Computed values

RbNa2TaSe4 (I-42m) by HSE06 hybrid DFT → volume 32.5 Å³/atom
Cs4Zn3CdAs4 (I-42m) by HSE06 hybrid DFT → volume 30.3 Å³/atom